Computed values

compound, space group, system, functional, remark, result
Pd₂AuSn₂, P3m1, external pressure of 3 GPa, DFT (LDA), -, density of states within about 0.2 eV of the Fermi level 0.326 states/eV per atom
AgAuIn₂, Amm2, -, mBEEF, -, density of states within about 0.2 eV of the Fermi level 0.291 states/eV per atom
TaV₂Mn, Immm, -, DFT (LDA), -, density of states within about 0.2 eV of the Fermi level 0.692 states/eV per atom; mean Fermi velocity 4.268 10⁵ m/s
VCuAl, I4mm, -, WC, -, density of states within about 0.2 eV of the Fermi level 0.536 states/eV per atom; mean Fermi velocity 3.321 10⁵ m/s
L12 Pt₃In, -, -, SCAN, -, density of states within about 0.2 eV of the Fermi level 0.665 states/eV per atom; mean Fermi velocity 4.122 10⁵ m/s
Ta₃Rh, Pm3̄n, -, DFT (PBEsol), -, density of states within about 0.2 eV of the Fermi level 0.508 states/eV per atom; shear modulus (Hill average) 114.5 GPa; Young's modulus (Hill average) 296.8 GPa; elastic constant C11 482.6 GPa; elastic constant C12 123.3 GPa; elastic constant C44 83.93 GPa
Ti₃Cu₂Al, P4/mmm, -, rSCAN, -, density of states within about 0.2 eV of the Fermi level 0.993 states/eV per atom
Zn₅Cu₄, I4/mmm, -, SG4, -, density of states within about 0.2 eV of the Fermi level 0.215 states/eV per atom
BaCaZn₂Sn₂, P3̄m1, -, DFT (LDA), -, density of states within about 0.2 eV of the Fermi level 0.216 states/eV per atom
Sr2LaNi, P4mm, on the lattice of Ca2LaNi, vdW-DF-cx, -, density of states within about 0.2 eV of the Fermi level 0.807 states/eV per atom; mean Fermi velocity 2.620 10⁵ m/s
YCuPdIn, F-43m, -, BEEF-vdW, -, density of states within about 0.2 eV of the Fermi level 0.619 states/eV per atom; mean Fermi velocity 5.458 10⁵ m/s
TaWPt₆, P6̄m2, -, DFT (LDA), -, density of states within about 0.2 eV of the Fermi level 0.426 states/eV per atom
ordered Ba₀.₅Sr₀.₅Si₂, Immm, -, r2SCAN+D3(BJ)+SOC, -, density of states within about 0.2 eV of the Fermi level 0.494 states/eV per atom
SrLaYAg, P4mm, fixed CaLaYAg cell, hybrid DFT (HSE06), -, density of states within about 0.2 eV of the Fermi level 0.847 states/eV per atom
beta-molybdenum diboride, R3̄m, external pressure of 10 GPa, HSE12s, -, density of states within about 0.2 eV of the Fermi level 0.249 states/eV per atom
TiFe₂Sn, Fm3̄m, fixed TiRu₂Sn cell, DFT (r2SCAN), doubtful, density of states within about 0.2 eV of the Fermi level 1.132 states/eV per atom; mean Fermi velocity 1.852 10⁵ m/s; spin polarisation near the Fermi level -67.34 %; largest spin moment on one atom 2.636 μB
SbRh3, Pm-3m, on the lattice of VRh3, DFT (LDA), -, density of states within about 0.2 eV of the Fermi level 0.543 states/eV per atom; mean Fermi velocity 3.648 10⁵ m/s
ZrNbVN₃, Cm, -, DFT (LDA), -, density of states within about 0.2 eV of the Fermi level 0.535 states/eV per atom
CaCo2SiSb, I4mm, "+2.4% biaxial strain in the (001) plane, other dimensions held", DFT (PBEsol), -, "density of states within about 0.2 eV of the Fermi level 0.761 states/eV per atom; energy relative to the unstrained cell 13.56 meV/atom; mean in-plane stress, positive in tension 5.015 GPa"
LaSc₂Si₃, P4/mmm, fixed LaSc₂Al₃ cell, LDA (VWN), -, density of states within about 0.2 eV of the Fermi level 0.986 states/eV per atom
Hf₂Ti₂CN₃, P3m1, -, DFT (PBEsol), -, density of states within about 0.2 eV of the Fermi level 0.320 states/eV per atom; shear modulus (Hill average) 151.7 GPa; Young's modulus (Hill average) 382.8 GPa; elastic constant C11 519.4 GPa; elastic constant C12 160.3 GPa; elastic constant C13 116.1 GPa
BaZnIn₃, I4̄m2, -, OFR2, -, density of states within about 0.2 eV of the Fermi level 0.367 states/eV per atom
YCuSn, P63mc, on the lattice of ZrCuSn, DFT (r2SCAN), -, density of states within about 0.2 eV of the Fermi level 0.156 states/eV per atom
TaS (tantalum monosulfide), Cm, -, DFT (r2SCAN), -, density of states within about 0.2 eV of the Fermi level 0.175 states/eV per atom; mean Fermi velocity 2.795 10⁵ m/s